DFT results

Formula; Symmetry; Theory; Computed electronic band gap [eV]
monoclinic Pb2Zn2Se3Te; C2, monoclinic; PBE0; 1.95